Formula & Symmetry & Case & Method & r$_{min}$(Sn–In), charge state q = +1 [Å] & Distance of the Sn atom from the lattice site, charge +1 [Å] & r$_{min}$(Sn–In), charge state q = 0 [Å] & Distance of the Sn atom from the lattice site, charge 0 [Å] & r$_{min}$(Sn–In), charge state q = -1 [Å] & Distance of the Sn atom from the lattice site, charge -1 [Å] \\
\hline
zinc-blende InAs & F-43m & Sn on As's site & hybrid DFT (HSE06) & 2.72 & 0.02 & 2.69 & 0.01 & 2.69 & 0.03 \\